gallium arsenide, defect pair of the H interstitial and Ga-site Sn (Hᵢ–Sn_Ga), charge state 0
functional: r2SCAN
remark: such values missed their lab check; one k-point can split like atoms by about 0.3 eV
mean initial-state As 3d binding energy shift of 3 atoms at 2.6 Å from the defect centre, relative to the pristine crystal: 0.05 eV
mean initial-state As 3d binding energy shift of 3 atoms at 3.5 Å from the defect centre, relative to the pristine crystal: 0.01 eV
initial-state As 3d core-level binding energy shift relative to the pristine crystal for an atom 3.7 Å from the defect center: -0.12 eV
initial-state As 3d core-level binding energy shift relative to the pristine crystal for an atom 4.7 Å from the defect center: 0.05 eV
mean initial-state As 3d binding energy shift of 3 atoms at 5.4 Å from the defect centre, relative to the pristine crystal: -0.06 eV